According to DFT (r2SCAN), cleavage on the (111) plane of CuZn in No. 221 (cut between atomic planes 0.84 Å apart, with Zn outermost on one side and Cu on the other) (remark: not checked against measurements; may depend on the slab's thickness) has a relaxed work of separation (both faces together, in the 1×1 cell) of 3.26 J/m². At the DFT (r2SCAN) level, a vacancy of Ge next to interstitial O in zinc-blende SiGe in F-43m (an ordered alloy, charge 0, C2v symmetry, atom: the defect's O, with 2 Si as neighbours) shows an on-site force constant (stiffest axis, with all other atoms held) of 33.5 eV/Å², an on-site force constant (middle axis, with all other atoms held) of 4.86 eV/Å² and an on-site force constant (softest axis, with all other atoms held) of 2.68 eV/Å². At the RPBE on r2SCAN geometries level, dissolved Ge in Ta2N in P-31m (rich limits set by the pure elements or spontaneous vacancies, ignoring other compounds) (remark: the same calculation in r2SCAN missed its lab check) shows an equilibrium activation energy of diffusion by Ta vacancies, from its most stable site (Ta-rich) of 4.85 eV and an equilibrium activation energy of diffusion by Ta vacancies, from its most stable site (N-rich) of 3.68 eV. At the rev-vdW-DF2 level, CHCNH adsorbed on Pt(111) shows a shortest bond from adsorbate C to surface Pt of 2.04 Å, a C-H bond length within the adsorbate of 1.10 Å, a C-C bond length within the adsorbate of 1.45 Å, a C-N bond length within the adsorbate of 1.25 Å and a N-H bond length within the adsorbate of 1.02 Å. According to TASK, a C vacancy near the interface of SiO2 on 4H-SiC(1-100) (0.2 Å into the 4H-SiC from interface 1, at a site bonded to 1 O + 3 Si) (remark: one site in one model; the defect moves or rebonds away from this site; its rebonding leaves an atom further out short of a bond; the same calculation in HSE06 missed its lab check) has an effective correlation energy U (charge +1) of 1.97 eV and an effective correlation energy U (charge 0) of 2.55 eV. At the hybrid DFT (HSE06) level, a Pd substitutional on Mg in MgO (neutral, 2 unpaired electrons) shows an on-site force constant of Pd (in any direction) of 17.2 eV/Å². According to PBEsol on HSE06 geometries, a Zn antisite on the Ga site next to an O vacancy defect in InGaZnO4 in No. 10 (Ga and Zn ordered in rows, charge 0, spin 1/2, on the O site with 2 Ga and 2 Zn at a mean 1.99 Å, about Cs symmetry, nucleus: O with 2 Ga at 1.87 to 1.95 Å and 2 Zn at 2.05 to 2.21 Å, 2.21 Å from the atom with the most spin, mean of 2 alike) (remark: this charge is never the stable one; the sign means little, as η is near 1) has a quadrupole coupling eQVzz/h of ¹⁷O of 2.93 MHz. At the DFT-PBEsol level, the band of the Ru-C stretch of CH bonded to two C and Ru (2 modes per cell) at the reacting site after the step O-H* + Ru(EtCp)(dmpd) → O-Ru(EtCp)* + Hdmpd (dmpd = 2,4-dimethylpentadienyl) on hydroxylated (-111)-oriented monoclinic HfO2 surface with 2.3 × 10¹⁴ terminal and 2.3 × 10¹⁴ bridging OH per cm² (1.3 nm² cell) (remark: the product may have lower forms) shows a mean length of the stretching bonds of 2.119 Å. According to HSE06//r2SCAN+rVV10, the removal of one surface atom as AlCl3(g) on rearranged configuration of the OH-covered amorphous Al2O3 surface after exchange of 3.6 OH groups per nm² for Cl (1.11 nm² cell) (remark: not checked against measurements; a rebuilt layer, which a real surface needn't reach; an upper bound; one patch of a glass that a learned potential made) has a removal energy (at the easiest site found, with any ligands taken from the surface) of 5.43 eV. At the HSE06 on r2SCAN+rVV10 geometries level, antipolar orthorhombic (Pbca) ZrO2 with La on 12.5% of the cation sites and compensating vacancies on 3.12% of the O sites (clamped to the polar phase's (111) plane at -2% biaxial strain, in its own lowest orientation, one quasi-random Zr28La4O62 cell) (remark: not checked against measurements) shows a calculated band gap (counting any defect levels) of 5.17 eV. According to HSE06-D3(BJ)//r2SCAN+rVV10, the etch step (*Si)2(*SiH)SiBr + Br2(g) → (*Si)2SiBr2 + *SiHBr (Br2 breaking the Si-Si dimer bond) on Si(100)-(2×1), with one H on each dimer atom (1.18 nm² cell) (remark: its k-points omit Γ, so the gap may be too wide; the molecule's second half may instead land elsewhere or escape) has a calculated gap of the thin slab with its surface states (with the products adsorbed) of 2.15 eV. According to r2SCAN-D4/SMD//B3LYP-D4, silicon nitride Si-N scission by HF2⁻ with NH4⁺ (aqueous, cluster model Si(NHSiH3)(NH2)2-NH2) (3 further explicit waters, etchant at 1 mol/L, its parts already together, an alternative to the lowest path found, associative path) (remark: this method missed its lab check; ωB97M-V's Si-N barriers are far below those from measured etch rates) has a Gibbs energy barrier at 25 °C (largest rise from the reactants or any minimum reached first) of 29.6 kJ/mol. According to RPBE//rev-vdW-DF2, decomposition of SiH3N(CH3)2* to N(CH3)2* + SiH3* on t-WSi2(112) with Si termination and a precoverage of 14.5 Si/nm² (1.24 nm² cell) (remark: the search may have missed a lower arrangement of the layer) has an activation barrier from the adsorbed reactant of 0.43 eV, an energy of the transition state relative to the gas-phase reactant of 0.33 eV and an energy of the transition state less that on the clean surface, both relative to the gas of -0.07 eV. At the r2SCAN ΔSCF on r2SCAN+rVV10 geometries level, a surface Mo atom (bonded to H and 10 Mo, and to Si of the adsorbate; level with the adsorbate-free surface's top heavy atom; one of 2 alike) beside intact adsorbed SiH2(NMe2)2 on bare Mo(110) (coverage 0.89 per nm²) (remark: its lab check passed, but had no case like this) shows a core-level Mo 3d5/2 binding energy (from the Fermi level, calibrated to one measured line) of 227.62 eV, a core-level Mo 3d5/2 binding-energy shift (relative to the substrate's own line) of -0.28 eV, an initial-state part of the Mo 3d5/2 shift (relative to the substrate's own line) of -0.23 eV and a final-state (screening) part of the Mo 3d5/2 shift (relative to the substrate's own line) of -0.05 eV. At the r2SCAN+rVV10 level, a gain peak (mostly the S-H stretch of weakly hydrogen-bonded SH bonded to Si and Zn) in the infrared difference spectrum (after less before, reacting groups only, field normal to the surface, 20 cm-1 line width) of the step S-H* + SiMe3(NMe2) → S-SiMe3* + HNMe2 on zinc-blende ZnS(110), with one H2S for each top Zn, a third of them split into SH and H (1.2 nm² cell) (remark: not checked against measurements; the product may have lower forms) shows an infrared intensity gained (per cell, as that of one line of the same height) of 3.8 km/mol. At the PBEsol on HSE06 geometries level, a Nb substitutional on Zr next to an O vacancy defect in monoclinic ZrO2 in No. 14 (charge -2, spin 1/2, on the O site with 4 Zr at a mean 2.21 Å, about C1 symmetry, nucleus: Zr with 6 O at 2.08 to 2.26 Å, 3.2 Å from the atom with the most spin) shows a net spin on the atom (in its Voronoi cell) of 0.031 electrons. According to PBEsol with a finer k-mesh on r2SCAN+rVV10 geometries, a short-circuited Ru(0001)/wurtzite AlN(0001)/Ru(0001) capacitor (8 cation planes thick, hcp Ru strained to fit the film, abrupt single-domain model, with 1/3 N removed for each outermost cation at its top interface, at the top electrode) (remark: the same calculation in r2SCAN+rVV10 missed its lab check; a band edge may be pinned at the Fermi level; includes any change in the interface's bonding) has a change in the electron barrier on polarization switching (pointing away from the electrode minus toward it) of 1.71 eV. According to r2SCAN+rVV10//rev-vdW-DF2, H2* → 2 H* over MeCp-covered Ru(0001) at a MeCp density of 2.5 nm⁻² (1.59 nm² cell) (remark: the same calculation in rev-vdW-DF2 missed its lab check on clean surfaces' barriers) has a reverse activation barrier from the separately adsorbed products of 0.87 eV and an energy of the transition state relative to the gas-phase reactant of -0.53 eV. At the DFT (r2SCAN) level, an O atom (bonded to 2 Ga and 2 Zn at 1.90 to 2.09 Å) in amorphous Ga-Zn oxide (Ga:Zn = 2:1) (defect-free, quenched sample 8) (remark: such values missed their lab check; a learned potential made the glass) shows a quadrupole coupling C_Q of ¹⁷O of -2.09 MHz and a field-gradient asymmetry η of 0.84. At the optB88-vdW//rev-vdW-DF2 level, the reaction Cu(dmap)2* → Cu(CH3N(CH2)CH2CH(CH3)O)(dmap)* + H* on Al/Cu-terminated θ-CuAl2(101) (dmap: 1-dimethylamino-2-propoxide) (remark: the same calculation in rev-vdW-DF2 missed its lab check; it probably has a faster way to split) shows an energy of the transition state relative to the gas-phase reactant of -2.27 eV. At the DFT-PBEsol level, BP in No. 216 (in shear on (111) along [1-10], other stresses relaxed) shows a true shear stress (at 21% shear strain) of 23.3 GPa, a true shear stress (at 24.5% shear strain) of 24.9 GPa, a true shear stress (at 28% shear strain) of 25.9 GPa, a true shear stress (at 31.5% shear strain) of 26.6 GPa, a true shear stress (at 35% shear strain) of 26.8 GPa and a true shear stress (at 38.5% shear strain) of 25.9 GPa. According to hybrid DFT (HSE06), model-3 Si dangling bond (back-bonds: 2 Si, 1 O) near SiO2 on Si(001) (0.7 Å into the Si from interface 2, total charge -1, reaction: Si-H → H in one of that atom's back bonds) (remark: one path at one site in one model; a carrier stays in the bands, so the reacting atoms have another charge; this method missed its lab check) has a forward barrier of 1.96 eV, a reverse barrier of 0.07 eV and a reaction energy (final less initial state) of 1.89 eV. At the DD-RSH-CAM level, the Ar interstitial in gamma-InSe in No. 160 (remark: this charge state isn't settled) shows a distance from the Ar atom to its nearest neighbour, Se (charge 0) of 2.95 Å. According to HSE06 on r2SCAN geometries, an O atom (bonded to 2 In and 2 Ga; to 1 In and 2 Ga without the defect; 3.10 Å from the defect) at interstitial H (charge -1; as a hydroxyl; nearest metals In at 2.1 Å, In at 2.4 Å, In at 2.4 Å, In at 2.7 Å and In at 2.8 Å) in amorphous In-Ga oxide (In:Ga = 2:1) (remark: such values missed their lab check; a learned potential made the glass; the structure isn't a minimum in HSE06; it may ionize in a larger cell; metals trap two of the electrons, and in HSE06 such forms are almost never as stable as charge +1) has a quadrupole coupling C_Q of ¹⁷O of -4.71 MHz.